formula	symmetry	case	theory	remark	substitutional energy [eV]
MoW3Se7Te	Pm, monoclinic	substitutional Cl on the Se site (site 5 of 7), site fraction 1/28	PET-OMat-S+D3(BJ) (machine-learned potential)	-	0.31
wurtzite-stannite CdCu2SiS4	-	substitutional Rh on the Cu site, site fraction 1/8	SevenNet-0 (machine-learned potential)	-	0.56
Al2Th2C3	Pnnm, orthorhombic	substitutional La on the Th site, site fraction 1/8	r²SCAN+SOC	-	0.91
indium monosulfide (InS)	Pnnm, orthorhombic	substitutional Rh on the S site, site fraction 1/16	PBEsol	-	2.14
AuYO2	P63/mmc, hexagonal	substitutional Al on the Y site, site fraction 1/8	r²SCAN	-	2.90
K2NiF4-type dicalcium silicate	-	substitutional Au on the Ca site, site fraction 1/10	HSE06	doubtful: it includes the strain energy of another functional's geometry	8.97
Al2GaIn3N6	C2, monoclinic	substitutional Mg on the Al site, site fraction 1/8	PBEsol	-	2.89
GaPt6Cr	P4/mmm, tetragonal	substitutional Sn on the Ga site, site fraction 1/4	LDA	doubtful: it includes the strain energy of another functional's geometry	0.34
Ag5Pd3	Cmmm, orthorhombic	substitutional In on the Ag site (site 2 of 3), site fraction 1/20	PET-OMAD-S (machine-learned potential)	-	-1.41
PtRh2LaB	P2/m, monoclinic	substitutional Hf on the La site, site fraction 1/6	r²SCAN+SOC	doubtful: it includes the strain energy of another functional's geometry	0.15
Ti2CrGe2	P4/mbm, tetragonal	substitutional Ta on the Ti site, site fraction 1/12	PET-OMAD-S (machine-learned potential)	-	0.70
TaMoAs2	P-3m1	Ti substituting for Mo, 1 in 9	r²SCAN	-	-1.87
Al9TaTi2	P-1, triclinic	substitutional Si on the Al site (site 3 of 4), site fraction 1/18	HSE06	-	-0.03
L12 TiPt3	Pm-3m	In substituting for Ti, 1 in 8	HSE06	doubtful	1.21
PtTe	R-3m, rhombohedral	substitutional Ta on the Pt site, site fraction 1/14	rVV10	-	0.40
In5Y4La	P4/mmm, tetragonal	substitutional Zr on the Y site (site 1 of 2), site fraction 1/16	PBEsol	-	0.80
Al6Fe	Cmcm, orthorhombic	substitutional Pt on the Fe site, site fraction 1/4	optPBE-vdW	doubtful: it includes the strain energy of another functional's geometry	-0.49
Bi2Sb2S3Te3	-	Zr substituting for Bi in a sheet, 1 in 4	PET-OMat-S (machine-learned potential)	-	-2.41
Cd2Hg3ZnS6	P3m1	As substituting for S (site 5 of 6), 1 in 24	r²SCAN	-	2.15
Zn2AuLaGe	I4mm, tetragonal	substitutional Pt on the Au site, site fraction 1/5	optB88-vdW	doubtful: it includes the strain energy of another functional's geometry	-0.70
Ir7Mn4Ge6	Im-3m, cubic	substitutional Cu on the Ir site (6-fold site), site fraction 1/14	PBEsol	not the ground state	1.45
vysotskite (palladium sulfide)	P42/m, tetragonal	substitutional Al on the Pd site (site 3 of 3), site fraction 1/16	PBEsol	-	-0.93
VBaO3Cl	Pnma, orthorhombic	substitutional S on the O site (2-fold site), site fraction 1/24	r²SCAN+D3(BJ)-ATM	doubtful: it includes the strain energy of another functional's geometry	3.03
Si3C	P-6m2, hexagonal	substitutional P on the C site, site fraction 1/8	LDA	-	-1.75